First-principles data

Si-C bond-breaking step in wet etching of low-k SiCOH (modeled by the Si(OH)₃-CH₃ cluster) by aqueous HF₂⁻, associative pathway, 2 additional explicit waters, etchant concentration 1 mol/L / ωB97M-V/SMD//B3LYP-D4 (remark: this method missed its lab check) / gas-phase electronic energy component of the Gibbs free energy of activation at 25 °C 51.8 kJ/mol / continuum solvation correction ΔΔG_solv to the free-energy barrier at 25 °C 42.5 kJ/mol / ZPE correction to the activation free energy at 25 °C 4.8 kJ/mol / thermal correction to ΔH‡ at 25 °C (ZPE not included) -0.1 kJ/mol / -TΔS term in the Gibbs free energy barrier at 25 °C 50.5 kJ/mol
the aqueous cleavage of the B-O bond of BF2-OSi(OH)3 (a cluster model of borosilicate glass) by HF with H3O⁺, 3 further explicit waters, etchant at 1 mol/L, its parts already together, associative path / ωB97M-V/SMD//B3LYP-D4 (remark: this method missed its lab check; rough, as its top isn't a saddle) / gas-phase electronic energy component of the Gibbs free energy of activation at 25 °C 14.6 kJ/mol / continuum solvation correction ΔΔG_solv to the free-energy barrier at 25 °C 67.2 kJ/mol
breaking of the Ga-N bond in a cluster model of GaN, Ga(NH₂)₂(NH₃)-NHGa(NH₂)₂(NH₃), on reaction with H₃PO₄ in the aqueous phase, with 3 extra explicit water molecules and 1 M etchant, route where the new group first attaches to the metal / ωB97M-V/SMD//B3LYP-D4 (remark: this method missed its lab check; the metal has fewer neighbors than in many solids, so may react far more easily than its film; the metal may hold too few waters; ωB97M-V's barriers on metals are below measured ones; forms with a further bridge, which can be much lower, were left out) / gas-phase electronic energy component of the Gibbs free energy of activation at 25 °C 44.3 kJ/mol / continuum solvation correction ΔΔG_solv to the free-energy barrier at 25 °C 3.6 kJ/mol / ZPE correction to the activation free energy at 25 °C -5.5 kJ/mol / thermal correction to ΔH‡ at 25 °C (ZPE not included) -0.1 kJ/mol / -TΔS term in the Gibbs free energy barrier at 25 °C -0.3 kJ/mol
H₃PO₄-aided aqueous reaction of water with the SiO₂ model cluster SiF₃-OSi(OH)F₂ that breaks the Si–O bond, associative pathway, 3 additional explicit waters, etchant concentration 1 mol/L / ωB97M-V/SMD//B3LYP-D4 (remark: this method missed its lab check; a lower path may exist) / gas-phase electronic energy component of the Gibbs free energy of activation at 25 °C 43.1 kJ/mol / continuum solvation correction ΔΔG_solv to the free-energy barrier at 25 °C 1.9 kJ/mol / ZPE correction to the activation free energy at 25 °C 2.3 kJ/mol / thermal correction to ΔH‡ at 25 °C (ZPE not included) -3.1 kJ/mol / -TΔS term in the Gibbs free energy barrier at 25 °C 5.9 kJ/mol
wet-chemical oxidation of SiGeSn by aqueous peracetic acid as modeled at the Si-H bond of the Si(SiH₃)(SnH₃)(OH)-H cluster, 3 extra explicit H2O, [etchant] = 1 M, multistep oxidation pathway / ωB97M-V/SMD//B3LYP-D4 (remark: this method missed its lab check) / gas-phase electronic energy component of the Gibbs free energy of activation at 25 °C 60.1 kJ/mol / ZPE correction to the activation free energy at 25 °C -1.5 kJ/mol / thermal correction to ΔH‡ at 25 °C (ZPE not included) 1.2 kJ/mol / -TΔS term in the Gibbs free energy barrier at 25 °C 51.9 kJ/mol
the aqueous cleavage of the Si-N bond of Si(NHSiH3)2(NH2)-NH2 (a cluster model of silicon nitride) by H2PO4⁻, 3 further explicit waters, etchant at 1 mol/L, associative path / ωB97M-V/SMD//B3LYP-D4 (remark: this method missed its lab check; ωB97M-V's Si-N barriers are far below those from measured etch rates) / gas-phase electronic energy component of the Gibbs free energy of activation at 25 °C 4.2 kJ/mol / continuum solvation correction ΔΔG_solv to the free-energy barrier at 25 °C -38.0 kJ/mol / ZPE correction to the activation free energy at 25 °C 13.6 kJ/mol / thermal correction to ΔH‡ at 25 °C (ZPE not included) 0.6 kJ/mol / -TΔS term in the Gibbs free energy barrier at 25 °C 53.0 kJ/mol
aqueous cleavage of the Si-Ge bond of SiH-Ge at a corner of a ten-atom cage cut from silicon and capped with H, as on a (111) face, with Si elsewhere (a cluster model of SiGe) by HF, associative pathway, 3 additional explicit waters, etchant concentration 1 mol/L / ωB97M-V/SMD//B3LYP-D4 (remark: this method missed its lab check; rough, as its top isn't a saddle; ωB97M-V's barriers for Ge and SiGe are far above those from measured etch rates) / gas-phase electronic energy component of the Gibbs free energy of activation at 25 °C 116.6 kJ/mol / continuum solvation correction ΔΔG_solv to the free-energy barrier at 25 °C -56.9 kJ/mol / ZPE correction to the activation free energy at 25 °C 0.9 kJ/mol / thermal correction to ΔH‡ at 25 °C (ZPE not included) 1.1 kJ/mol / -TΔS term in the Gibbs free energy barrier at 25 °C 50.0 kJ/mol
Si–O bond cleavage in Si(OSiH₃)F₂-OSiH₃ (a cluster model of SiO₂) by F⁻ in aqueous solution, associative path, 1 extra explicit water, 1 M etchant / ωB97M-V/SMD//B3LYP-D4 (remark: this method missed its lab check; with so few waters the barrier may be far off) / gas-phase electronic energy component of the Gibbs free energy of activation at 25 °C 97.9 kJ/mol / continuum solvation correction ΔΔG_solv to the free-energy barrier at 25 °C -13.6 kJ/mol / ZPE correction to the activation free energy at 25 °C -6.3 kJ/mol / thermal correction to ΔH‡ at 25 °C (ZPE not included) -5.8 kJ/mol / -TΔS term in the Gibbs free energy barrier at 25 °C 13.7 kJ/mol
Si-Si bond cleavage in Si(NH₂)₃-SiH₃ by OH⁻ in aqueous solution (Si-rich SiN_x cluster model), associative pathway, 3 additional explicit waters, etchant concentration 1 mol/L / ωB97M-V/SMD//B3LYP-D4 (remark: this method missed its lab check) / gas-phase electronic energy component of the Gibbs free energy of activation at 25 °C -76.5 kJ/mol / continuum solvation correction ΔΔG_solv to the free-energy barrier at 25 °C 55.2 kJ/mol / ZPE correction to the activation free energy at 25 °C 18.6 kJ/mol / thermal correction to ΔH‡ at 25 °C (ZPE not included) -6.1 kJ/mol / -TΔS term in the Gibbs free energy barrier at 25 °C 66.7 kJ/mol
the aqueous cleavage of the Ti-O bond of Ti(OH)3-OTi(OH)3 (a cluster model of TiO2) by water, 4 further explicit waters, in pure water, hydrolysis / ωB97M-V/SMD//B3LYP-D4 (remark: this method missed its lab check; the metal has fewer neighbors than in many solids, so may react far more easily than its film; the metal may hold too few waters; ωB97M-V's barriers on metals are below measured ones; forms with a further bridge, which can be much lower, were left out) / gas-phase electronic energy component of the Gibbs free energy of activation at 25 °C 38.7 kJ/mol / continuum solvation correction ΔΔG_solv to the free-energy barrier at 25 °C -8.5 kJ/mol / ZPE correction to the activation free energy at 25 °C 7.5 kJ/mol / thermal correction to ΔH‡ at 25 °C (ZPE not included) -4.2 kJ/mol / -TΔS term in the Gibbs free energy barrier at 25 °C 7.2 kJ/mol
breaking of the Ge-O bond in a cluster model of SiGe, Ge(SiH₃)₃-OH, on reaction with H₃PO₄ in the aqueous phase, with 3 extra water molecules treated explicitly, 1 mol L⁻¹ etchant, direct pathway involving no adduct / ωB97M-V/SMD//B3LYP-D4 (remark: this method missed its lab check) / gas-phase electronic energy component of the Gibbs free energy of activation at 25 °C -55.8 kJ/mol / continuum solvation correction ΔΔG_solv to the free-energy barrier at 25 °C 44.7 kJ/mol / ZPE correction to the activation free energy at 25 °C 1.2 kJ/mol / thermal correction to ΔH‡ at 25 °C (ZPE not included) -3.2 kJ/mol / -TΔS term in the Gibbs free energy barrier at 25 °C 63.4 kJ/mol
aqueous In-O scission with H₂PO₄⁻ as the etching species (In(OH)₂(H₂O)-OIn(OH)₂(H₂O) cluster for In₂O₃), with 3 extra explicit water molecules and 1 M etchant, route where the new group first attaches to the metal / ωB97M-V/SMD//B3LYP-D4 (remark: this method missed its lab check; the metal has fewer neighbors than in many solids, so may react far more easily than its film; the metal may hold too few waters; ωB97M-V's barriers on metals are below measured ones; forms with a further bridge, which can be much lower, were left out) / gas-phase electronic energy component of the Gibbs free energy of activation at 25 °C -10.1 kJ/mol / continuum solvation correction ΔΔG_solv to the free-energy barrier at 25 °C 46.9 kJ/mol / ZPE correction to the activation free energy at 25 °C 4.3 kJ/mol
Sn–N bond scission by H₃PO₄(aq) in the SnF₃-NHSn(OH)₃ cluster model of an oxidized Sn nitride surface, with 3 extra explicit water molecules and 1 M etchant, route where the new group first attaches to the metal / ωB97M-V/SMD//B3LYP-D4 (remark: this method missed its lab check; the metal has fewer neighbors than in many solids, so may react far more easily than its film; the metal may hold too few waters; ωB97M-V's barriers on metals are below measured ones; forms with a further bridge, which can be much lower, were left out) / gas-phase electronic energy component of the Gibbs free energy of activation at 25 °C 67.3 kJ/mol / continuum solvation correction ΔΔG_solv to the free-energy barrier at 25 °C 12.8 kJ/mol / ZPE correction to the activation free energy at 25 °C 2.9 kJ/mol / thermal correction to ΔH‡ at 25 °C (ZPE not included) -2.8 kJ/mol / -TΔS term in the Gibbs free energy barrier at 25 °C 7.2 kJ/mol
aqueous cleavage of the Si-N bond of Si(SiH3)2(NH2)-NHSiH3 (a cluster model of silicon-rich nitride) by water, associative reaction in pure water with 3 more waters included explicitly / ωB97M-V/SMD//B3LYP-D4 (remark: this method missed its lab check; ωB97M-V's Si-N barriers are far below those from measured etch rates) / gas-phase electronic energy component of the Gibbs free energy of activation at 25 °C 57.5 kJ/mol / continuum solvation correction ΔΔG_solv to the free-energy barrier at 25 °C -26.9 kJ/mol / ZPE correction to the activation free energy at 25 °C -0.3 kJ/mol / thermal correction to ΔH‡ at 25 °C (ZPE not included) -2.5 kJ/mol / -TΔS term in the Gibbs free energy barrier at 25 °C 50.0 kJ/mol